formula & case & theory & remark & valence band edge of the top half of the slab, referenced to the vacuum level [eV] & lowest unoccupied eigenvalue of the upper half of the slab, aligned to the vacuum level [eV] \\
\hline
initially clean Si(111)-(2×2) adatom–rest-atom surface after adsorption of 5.2 Br atoms per nm² & 1.53 nm² cell & HSE06//r2SCAN+rVV10 & a rebuilt layer, which a real surface needn't reach; r2SCAN+rVV10 missed its lab check on level shifts & -5.90 & -4.30 \\